{"compound": "rhombohedral NaCrSe2", "space_group": "R-3m", "method": "LDA", "remark": "without LO-TO splitting", "highest-frequency Γ mode without LO–TO splitting [1/cm]": 272}